PET-OMAD-S (machine-learned potential) predicts that Ru5CuAl6 (Cmmm, no. 65) (uniaxial strain ε = -3.6% along [001]) has a V/N of 13.0 Å3/atom.